Calculated properties

Task: estimate the DFT-PBEsol result for C<sub>2</sub>NbSi (P6<sub>3</sub>mc).
Answer: lattice constant a 3.184 Å and cell parameter along the c axis 11.06 Å